| Formula | Functional | q_Hirshfeld(W) in the product [e] | q_Hirshfeld(Si) in the product [e] |
|---|---|---|---|
| gas-phase addition WO2Cl2 + SiCl(CH3)3 → WO(Si(CH3)3(O))Cl3 | ωB97X-D3(BJ) | 0.75 | 0.45 |